DFT results

Q: What does ωB97X-D3(BJ) give for the transition state for the gas-phase protolysis reaction Ta(CH$_3$O)$_2$Br$_3$ + CH$_3$OH → Ta(CH$_3$O)$_3$Br$_2$ + HBr (singlet path)?
A: The r_Ta–Br (breaking bond) is 3.04 Å, the Ta–Br Mayer BO (bond being broken) is 0.32, the r_H–O (breaking bond) is 1.51 Å, the H–O Mayer BO (bond being broken) is 0.17, the Ta-O distance (forming bond) is 1.99 Å and the Mayer bond order of the incipient Ta···O bond is 0.84.

Task: estimate the ωB97X-D3(BJ) result for the reactant complex of the gas-phase ligand exchange TaBr5 + SiH2I2 → TaBr4I + SiH2BrI (singlet).
Answer: tantalum–bromine distance for the bond that the reaction cleaves 2.49 Å, Mayer bond order of the Ta–Br bond broken in the reaction 1.05, silicon–iodine distance for the bond that the reaction cleaves 2.45 Å, Mayer bond order of the Si–I bond broken in the reaction 1.02, Ta-I internuclear distance for the bond formed in going from reactants to products 3.00 Å and Ta-I Mayer bond order (bond formed by the reaction) 0.47